Calculated properties

We ran r2SCAN+rVV10 on a Ga atom (in C2H6Ga; bonded to 2 C, and to 2 O of the surface) of the adsorbed product of the step O-H* + GaMe3 → O-GaMe2* + CH4 on hydroxylated wurtzite ZnO(0001) with a bridging OH density of 5.6 × 10¹⁴ cm⁻² (at a coverage of 0.92/nm²) (remark: the slab has an unscreened polarization field; the product may have lower forms) and found that its shortest bond length Ga-C is 1.97 Å, its longest bond length Ga-C is 1.99 Å, its shortest bond length Ga-O (to the surface) is 1.89 Å, its longest bond length Ga-O (to the surface) is 1.98 Å and its height above the adsorbate-free surface's top heavy atom is 1.4 Å.
We ran harmonic transition-state theory on rev-vdW-DF2 on the reaction AlH3F* → AlH2F* + H* on W(110) (remark: this method missed its lab check on barriers) and found that its log10 of the forward rate constant in s⁻¹ (200 °C) is 12.7, its log10 of the forward rate constant in s⁻¹ (300 °C) is 12.8, its log10 of the forward rate constant in s⁻¹ (400 °C) is 12.8 and its log10 of the backward rate constant in s⁻¹ (300 °C, per site at unit coverages) is 10.6.
We ran DD-r2SCAN on B on Si's site next to In on Si's site in diamond cubic Si in Fd-3m (in its lowest form at each charge) (remark: the pair may not be bound) and found that its lowest principal value of the elastic dipole (positive if it expands the crystal) (charge -2, Fermi level at the valence band top) is -4.2 eV, its middle principal value of the elastic dipole (positive if it expands the crystal) (charge -2, Fermi level at the valence band top) is -4.2 eV and its highest principal value of the elastic dipole (positive if it expands the crystal) (charge -2, Fermi level at the valence band top) is -2.4 eV.
We ran PBE0-D3(BJ)//ωB97X-D3(BJ) on the gas-phase dissociative ionization e⁻ + SbCl2(NHMe) → SbCl(NHMe) + Cl⁺ + 2 e⁻ (remark: not checked against measurements) and found that its thermochemical threshold energy at 0 K is 16.46 eV.
When benzaldehyde adsorbed on bare Cu(111) (0.88 nm² cell, gas at 10 Pa) is calculated with transition-state theory on r2SCAN+rVV10, the log10 of the equilibrium fractional coverage by the intact molecule, ignoring reactions (250 °C) is -3.2.
We ran r2SCAN+rVV10 on an isolated slab with 8 metal-atom layers built from bulk ferroelectric Pca21 Hf₀.₅Zr₀.₅O₂ in the (100) orientation (spontaneous polarization along c, Hf/Zr/Hf/Zr plane sequence, bare slab) (remark: not checked against measurements) and found that its spacing between cation layers 7 and 8 (counted from the polarization's positive face) is 2.664 Å.
We ran RPBE//rev-vdW-DF2 on the reaction CCC* → C2* + C* on Al/Rh-terminated RhAl(110) and found that its activation barrier from the adsorbed reactant is 1.36 eV.
We ran HSE06-D3(BJ)//r2SCAN+rVV10 on RuO4 adsorbed on amorphous SiO2 with 4.1 OH per nm² (1.45 nm² cell) (remark: not checked against measurements; one patch of a glass that a learned potential made; the slab has a lower form) and found that its molecular adsorption energy (negative if bound) is -0.70 eV.
We ran rev-vdW-DF2 on the O₂ adsorbate on the Al/Ir-terminated IrAl(110) facet (remark: some starts fell apart, so it may be short-lived) and found that its shortest bond from adsorbate O to surface Ir is 2.19 Å, its shortest bond from adsorbate O to surface Al is 1.79 Å and its O-O bond length within the adsorbate is 1.48 Å.
We ran PBEsol on interstitial hydrogen at the prism-plane ⟨a⟩-type edge dislocation in titanium (Ti) in P6₃/mmc, hexagonal (b = 1/3⟨11-20⟩, ξ ∥ [0001], gliding on (11̄00), periodic images of the defect 9.2 Å apart along the line) (remark: the same calculation in r2SCAN missed its lab check in other metals) and found that its binding energy to the dislocation (positive if they attract) is 0.17 eV.
We ran r2SCAN on F at an interstitial site (Fᵢ) in polar orthorhombic zirconia (remark: the guest may have taken a host atom's site) and found that its Bader charge of the F atom (defect charge +1) is -0.80 e.
When the reaction O(surface) + 2 HF(g) → 2 F(surface) + H2O(g) on fluorine-modified α-Al₂O₃(0001) (0.7 O/nm² of the bare surface replaced, each by 2 F) (in-plane supercell area: 1.37 nm2) is calculated with RPBE//r2SCAN+rVV10 (remark: not checked against measurements), the mean reaction energy (from zero up to this coverage) is -2.40 eV.
We ran B2GP-PLYP-D3(BJ)//ωB97X-D3(BJ) on the gas-phase dissociative ionization e⁻ + InMe(PH3) → In(PH3) + CH3⁺ + 2 e⁻ (remark: not checked against measurements) and found that its thermochemical threshold energy at 0 K is 11.99 eV.
We ran HSE06 on hydrogen-occupied oxygen vacancy (one H) in a-In-Ga-Zn-O, metal atomic ratio In:Ga:Zn = 1:1:4 (mean over the 3 sites having 1 In and 3 Zn as neighbours) (remark: a learned potential made the glass; not checked against measurements; in r2SCAN it would probably ionise first at some sites) and found that its lowest single-hop barrier (charge +1, from H on metal to a hydroxyl) is 1.35 eV and its lowest single-hop barrier (charge +1, H moves among the metals) is 2.03 eV.
When the reaction Ga (second layer) + Si (top layer) → Ga (top layer) + Si (second layer) (direct exchange between the top two layers; the two bonded atoms swap places directly, with no adatom or vacancy to help) on clean Si(001)-2×1 at an in-plane strain of +1.5% (2.44 nm² simulation cell) is calculated with transition-state theory on HSE06-D3(BJ)//r2SCAN+rVV10 (remark: not checked against measurements; a bare dimer is flat rather than buckled in some state; its electronic state is in doubt; on this stretched face a flat dimer may be lower), the log10 of the rate constant of crossing the barrier in s⁻¹ (400 °C) is 1.3, the log10 of the rate constant of crossing the barrier in s⁻¹ (600 °C) is 4.1, the log10 of the rate constant of crossing the barrier in s⁻¹ (800 °C) is 5.9 and the log10 of the rate constant of crossing the barrier in s⁻¹ (1000 °C) is 7.1.
When interstitial C at the Σ23 (5 1̄4 3)/(5̄ 1̄3 6) asymmetric GB of bcc Mo, θ = 40.5° (rank 1 among 82 sites, lowest MLIP energy first, solute density 0.66 nm⁻²) is calculated with PBEsol + Landauer transport (remark: the same calculation in r2SCAN missed its lab check on pure metals' clean boundaries), the specific resistance added to the clean boundary's is 0.019 fΩ m², the specific resistance is 0.910 fΩ m², the mean electron reflection probability (incident from the (5 -14 3) grain) is 53.6 %, the mean electron reflection probability (incident from the (-5 -13 6) grain) is 53.1 % and the Landauer conductance per area is 0.5861 ×10¹⁵ S/m².